Computed values

HSE06+D3(BJ) gives HfVSn$_{3}$S$_{10}$ in P3m1, #156 a largest spin moment on one atom of 1.196 μB.
PET-OMat-S (machine-learned potential) gives Hf2Cu2GaSiAs2 in P-4m2 (remark: without LO-TO splitting) a top optical phonon of 257 cm-1.
vdW-DF2 predicts that La$_{2}$Cr$_{2}$C$_{3}$ in C2/m, #12 has a density of states within about 0.2 eV of the Fermi level of 0.653 states/eV per atom.
r2SCAN+D3(BJ) predicts that As$_{2}$SSe$_{2}$ in C2/m, #12 (P = 2 GPa) (remark: doubtful: two programs disagree under rev-vdW-DF2) has a hole mass (harmonic mean over directions) of 0.408 m_e.
PBEsol gives Na$_{2}$GaBO$_{4}$ in I$\bar{4}$, #82 a mean electron mass of 0.43 m_e.
r2SCAN gives Zr$_{4}$Fe$_{2}$Pt$_{2}$SbAs$_{3}$ in C2, #5 (-4.5% biaxial strain parallel to (100)) (remark: doubtful) a mean electron mass of 0.65 m_e.
PBEsol gives Ta$_{4}$IrCd$_{3}$ in Pmmm, #47 an elastic Debye temperature of 266.0 K.
HSE06+D3 gives C$_{16}$H$_{2}$Br$_{2}$F$_{10}$N$_{4}$ in P$\bar{1}$, #2 a theoretical smallest direct gap of 2.971 eV and a hole mass (harmonic mean over directions) of 3.493 m_e.
SevenNet-0 (machine-learned potential) gives In$_{8}$As$_{7}$Sb in P$\bar{4}$m2, #115 an elastic constant C44 of 16.46 GPa, a Poisson's ratio (Hill average) of 0.334, a Vickers hardness (empirical estimate) of 2.234 GPa, a longitudinal speed of sound in a polycrystal of 3.341 km/s, a transverse speed of sound in a polycrystal of 1.667 km/s and an elastic Debye temperature of 178.2 K.
GAM predicts that Pt$_{3}$Fe$_{4}$ in I4/mmm, #139 has a density of states within about 0.2 eV of the Fermi level of 0.903 states/eV per atom, a spin polarisation near the Fermi level of -72.52 % and a largest spin moment on one atom of 2.977 μB.
PBEsol predicts that Cu$_{4}$SnSb in P4mm, #99 (remark: without LO-TO splitting) has a top optical phonon of 199 cm-1.
SevenNet-l3i5 (machine-learned potential) gives SrVF$_{6}$ in R$\bar{3}$m, #166 a lowest optical phonon at the zone centre (negative if imaginary) of 22.40 cm⁻¹.
r2SCAN predicts that TiO$_{2}$ in Fd$\bar{3}$m, #227 has an elastic Debye temperature of 370.0 K. Measurements on TiO2 (rutile, P42/mnm) find a Debye temperature of 778.1 K (298 K, from elastic constants, Hill average of single-crystal elastic constants, resonance).
rVV10 predicts that TiP-type HfAs in P6$_{3}$/mmc, #194 has a volume of 20.6 Å³/atom.
HSE06 gives NaNdSe$_{2}$ in R$\bar{3}$m, #166 a largest spin moment on one atom of 2.995 μB.
PET-OMat-S (machine-learned potential) predicts that CaTiIrAl in P4/nmm, #129 (-1% biaxial strain parallel to (110)) has an energy relative to the unstrained cell of 1.676 meV/atom and a mean in-plane stress, positive in tension of -1.514 GPa.
HSE06 predicts that Sr$_{2}$GeO$_{2}$Te$_{2}$ in C2/m, #12 has a theoretical smallest direct gap of 1.391 eV.
HSE06+D3 gives C$_{12}$H$_{12}$N$_{2}$Po$_{2}$ in P$\bar{1}$, #2 a theoretical smallest direct gap of 1.653 eV.
PBEsol predicts that SiO$_{2}$ in Ama2, #40 has a theoretical band gap of 5.67 eV. In experiments on SiO2 (phase not stated), the band gap is 9.0 eV (300 K).
PBEsol gives Cd$_{3}$Be$_{2}$Se$_{4}$Te in Imm2, #44 (remark: without LO-TO splitting) a top optical phonon of 491 cm-1.
rMS-RPBEl gives NiPtAu$_{2}$Ag$_{4}$ in Pm, #6 (+3% biaxial strain parallel to (001)) a density of states within about 0.2 eV of the Fermi level of 0.509 states/eV per atom.
LDA predicts that UPtIn in P$\bar{6}$2m, #189 (+4.5% biaxial strain parallel to (10$\bar{1}$0)) has a net moment of 0.71 μB/atom. In the lab, unstrained UPtIn (Fe2P type, P-62m) shows a saturation moment per atom of 0.0833 μB (polycrystal, 4.2 K, spontaneous moment).
TASK gives Cd$_{2}$Mg$_{6}$S$_{5}$Te$_{3}$ in P3m1, #156 (-1% biaxial strain parallel to (0001)) a hole mass (harmonic mean over directions) of 0.413 m_e.
HSE06 predicts that PbFBr in Cmcm (started as P21/m) has a theoretical smallest direct gap of 3.782 eV.
PBEsol gives NpP in P6$_{3}$/mmc, #194 a net moment of 1.84 μB/atom.
HSE06 gives Ba$_{2}$TaO$_{4}$ in I4/mmm, #139 a volume of 15.9 Å³/atom.
PBEsol gives Fe$_{2}$Pt$_{3}$Ni$_{2}$ in Cm, #8 a shortest distance from Fe to its first shell of neighbours of 2.453 Å and a longest distance from Fe to its first shell of neighbours of 2.751 Å.
MS1 gives CuSbAs in P2$_{1}$3, #198 (P = 1 GPa) a volume of 18.9 Å³/atom.
r2SCAN-L gives CaCdPH in P6$_{3}$mc, #186 (+2% biaxial strain parallel to (0001)) a volume of 19.4 Å³/atom.
PBEsol predicts that Au$_{3}$In$_{4}$ in C2/m, #12 has a density of states within about 0.2 eV of the Fermi level of 0.360 states/eV per atom.
MEAM (force field) predicts that Fe$_{7}$Ni$_{2}$ in P$\bar{3}$m1, #164 has a lowest optical phonon at the zone centre (negative if imaginary) of 107.8 cm⁻¹.
vdW-DF-cx predicts that ZnS in P6$_{3}$mc, #186 (+3% biaxial strain parallel to (0001)) has a theoretical band gap of 1.98 eV. Experiment gives unstrained ZnS (zincblende, F-43m) a band gap of 3.54 eV (300 K, direct).